Calculated properties

Compound; Symmetry; Method; Theoretical VBM–CBM gap [eV]
SrAuIn; Pnma; HSE12s; 0.00
PdSnS4; P2/m; HSE06+D3; 1.16